DFT results

* clean (111) surface of copper, reaction [C4H9S]* + AlH3(NMe3) → [C4H9S]AlH3* + NMe3 (AlH3(NMe3) = trihydrido(trimethylamine)aluminium) at a full inhibitor layer of butanethiol (bound by BuSH → C4H9S* + ½ H2; 6.1 per nm²), simulation cell cross-section 1.48 nm²: r2SCAN+rVV10 interatomic distance between the reacting aluminum and sulfur atoms at the transition state 2.64 Å, interatomic distance between the reacting aluminum and nitrogen atoms at the transition state 2.73 Å